At the r2SCAN+rVV10 with HSE06 band edges level, a t-ZrO₂(101)/GeSb₂Te₄(0001) heterostructure shows a valence offset (film less substrate) of -3.39 eV and a conduction offset (film less substrate) of 2.07 eV.
At the r2SCAN+rVV10 with HSE06 band edges level, F-43m GaAs(110) on R-3c AlF3(10-14) shows a valence offset (film less substrate) of 7.30 eV and a conduction offset (film less substrate) of -2.14 eV.
According to r2SCAN+rVV10 with HSE06 band edges, a Pb₂ZrTiO₆(110) [perovskite (100)]/BaSnO₃(100) heterostructure has a valence offset (film less substrate) of 0.912 eV.
At the r2SCAN+rVV10 with HSE06 band edges level, R-3m La2GeI2(0001) on Fm-3m BaF2(111) shows a valence offset (film less substrate) of 3.84 eV and a conduction offset (film less substrate) of -4.36 eV.
According to r2SCAN+rVV10 with HSE06 band edges, P41212 TeO2(101) on C2/c SnNb2O6(001) has a valence offset (film less substrate) of -1.20 eV and a conduction offset (film less substrate) of 0.442 eV.
At the r2SCAN+rVV10 with HSE06 band edges level, a BAs(110)/Ag₂BaGeS₄(001) heterostructure, lattice match 2 shows a valence offset (film less substrate) of 1.14 eV and a conduction offset (film less substrate) of 1.27 eV.
According to r2SCAN+rVV10 with HSE06 band edges, a PbS(110)/B₂O₃(011̄1) heterostructure has a valence offset (film less substrate) of 4.52 eV and a conduction offset (film less substrate) of -3.55 eV.
According to r2SCAN+rVV10 with HSE06 band edges, a SrGeO₃(101̄)/CaBr₂(100) heterostructure has a valence offset (film less substrate) of -1.17 eV and a conduction offset (film less substrate) of -1.78 eV.